r²SCAN predicts that the (312) surface of Zr2Ge (space group I4/mcm) has a surface energy σ of 1.99 J m⁻².
r²SCAN gives Ag2BeSiS4 (space group I-4) a ρ_calc of 4.14 g/cm³, a decomposition energy ΔE_d (compound minus competing phases) of -3 meV per atom and a cohesive energy E_c of 3.90 eV atom⁻¹.
r²SCAN gives Ca24NiSc12O36 (space group Pmmm, No. 47) (spin-restricted) a ρ_calc of 3.80 g/cm³, a cohesive energy E_c of 5.84 eV atom⁻¹ and an electronic density of states at the Fermi level N(E_F) of 0.262 per eV per atom.
r2SCAN+rVV10 predicts that Ga4Se3S (space group Cm) has an E_f of -0.70 eV atom⁻¹.
r²SCAN gives Mg7Mn(O2)8 (space group R-3) a mean atomic volume of 9.6 A^3/atom.
r2SCAN, against HSE06's band edges gives the Ga_Zr defect in monoclinic ZrO2 (space group P2_1/c, No. 14) a donor ionisation energy (E_C − E_D) of 4.20 eV, an acceptor CTL w.r.t. VBM of 1.01 eV, a depth ΔE of the deepest defect level from the closer of E_c and E_v of 1.01 eV, a defect luminescence band maximum of 3.07 eV and a defect capture barrier E_b (classical) of 2.05 eV.
r2SCAN+rVV10 predicts that Cs2SnAs2 (space group Ibam, No. 72) has an E_f of -0.60 eV atom⁻¹.
r2SCAN+rVV10 gives tetragonal AgGaS2 a modulus of rigidity of 18 GPa and an elastic modulus (E) of 51 GPa. When AgGaS2 (I-42d) is measured, the shear modulus is 19 GPa and the Young's modulus is 52 GPa.
HSE06 with spin-orbit coupling where it matters, at 300 K predicts that Ba7SrTi8O24 (space group I4mm, No. 107) has an n-type DOS effective mass m_d* at the HSE06 level of 1.17 m₀.
GGA-PBEsol predicts that a neutral Cu vacancy in chalcopyrite CuGaTe2 (space group I-42d) has a total magnetic moment change ΔM upon vacancy formation of 0.00 μB.
r²SCAN gives a (0001)-oriented surface of Ca3AlN3 (space group P6_3/m, No. 176) a valence band maximum below the vacuum level of 4.06 eV.
r2SCAN+U predicts that CaV3O7 (space group Pnma, No. 62) has an E_f of -2.72 eV atom⁻¹.
r2SCAN+U predicts that a (011)-oriented surface of MnV2O5 (space group Cmcm, No. 63) has a surface energy σ of 0.75 J m⁻².
r²SCAN predicts that the (101) surface of TaWB (space group Cmcm) has a vacuum work function of 4.80 eV.
HSE06 gives MgZn2S3 (space group Fdd2, No. 43) a computed smallest direct band-gap energy E_g,dir of 3.76 eV.
r²SCAN gives UZr2N3 (space group C2/m, No. 12) a maximum magnetic moment on an individual atom of 1.40 μB, a magnetization of 0.00 T, a magnitude of the spin polarisation of the Fermi-level density of states of 0.00 % and a FM stabilisation energy against the most favourable competing order of -9 meV per magnetic atom.
HSE06 gives Ba2Sb2O7 (space group Imma, No. 74) a computed smallest direct band-gap energy E_g,dir of 3.21 eV and a computed band gap with SOC of 2.86 eV.
a fit to the RPA's screening (on r2SCAN's bands) gives Ag2CdSnSeS3 (space group Cm, No. 8) a range-separation parameter of the model dielectric function of 1.22 Å⁻¹.
G0W0 with the Bethe-Salpeter equation (from r2SCAN) gives SbPO2F6 (space group P-1, No. 2) a computed G0W0+BSE optical gap of 6.93 eV, a lowest direct exciton energy (G0W0+BSE) of 6.97 eV and a computed binding energy of the exciton associated with the optical gap of 2.45 eV.
r²SCAN predicts that Sr3Cu2Ge3 (space group Pnma, No. 62) has a net magnetization of 0.00 μB/atom.
a fit to the RPA's screening (on r2SCAN's bands) gives Ba3(BO3)As (space group P63/mmc) a range-separation parameter of the model dielectric function of 1.23 Å⁻¹.
r2SCAN+rVV10 predicts that SnSO4 (space group Pnma) has a computed band gap E_g of 4.46 eV.
r²SCAN predicts that delafossite CuFeO2 (space group R-3m, No. 166) (face: (0 0 1)) has a γ_(001) for the most stable termination of 1.27 J m⁻² and a (001) work function for the energetically most favorable termination of 6.53 eV.
r²SCAN predicts that the (010) surface of RhSbAs (space group P21/c) has a surface energy σ of 1.13 J m⁻².
r2SCAN+U predicts that La5Mo2O12 (space group C2, No. 5) has a bulk modulus of 136 GPa.
derived from a search for surface states (r2SCAN+rVV10) gives InGaO3 II a surface-to-bulk band gap ratio (semilocal DFT) of 67 %.
r2SCAN+rVV10 gives Ag2CdSnSe2S2 (space group Pc) an E_f of -0.41 eV atom⁻¹.
r²SCAN predicts that TaRe (space group Cmmm, No. 65) has a ρ_calc of 18.88 g/cm³, a decomposition energy ΔE_d (compound minus competing phases) of 253 meV per atom, a cohesive energy E_c of 8.00 eV atom⁻¹ and an electronic density of states at the Fermi level N(E_F) of 0.46 per eV per atom.
r2SCAN+rVV10 predicts that SrPb15Se16 (space group Im-3m) has a mean atomic volume of 29.1 A^3/atom.
r²SCAN predicts that a (041)-oriented surface of GdMg2Ir (space group Cmcm, No. 63) has a vacuum work function of 2.78 eV.
r²SCAN gives a (100)-oriented surface of lime (CaO) a valence band maximum below the vacuum level of 4.25 eV.
band alignment in G0W0 (on r2SCAN's bands) gives a (10-11)-oriented surface of hexagonal Na2CO3 (remark: about 1.2 eV less on a face of like energy; the crystal distorts in a learned potential) an ionisation energy of the most stable surface (G₀W₀) of 6.91 eV and an EA (G0W0, most stable surface) of -0.31 eV.